| Formula | System | Theory | Remark | Result |
|---|---|---|---|---|
| amorphous Ga-Zn oxide (Ga:Zn = 5:1) | O atom (bonded to 3 Ga; 2.25 Å from the defect) at interstitial H (charge -1; as a hydroxyl; nearest metals Ga at 2.4 Å, Ga at 2.5 Å, Ga at 2.8 Å, Ga at 3.0 Å and Ga at 3.2 Å) | HSE06 on r2SCAN geometries | such values missed their lab check; a learned potential made the glass; metals trap two of the electrons; includes a lasting rearrangement of the glass | ¹⁷O C_Q 4.72 MHz |
| a-InGaZnO (In:Ga:Zn = 1:4:1) | O atom (bonded to 3 Ga; 2.79 Å from the defect) at an O vacancy holding one H (charge +1; as H on metal; the missing O was bonded to 1 In, 1 Ga and 1 Zn; nearest metals Ga at 1.9 Å, In at 2.2 Å, Zn at 2.2 Å, Ga at 3.4 Å and Ga at 3.6 Å) | DFT-r2SCAN | such values missed their lab check; a learned potential made the glass | ¹⁷O C_Q 5.27 MHz; quadrupolar asymmetry parameter η_Q 0.19 |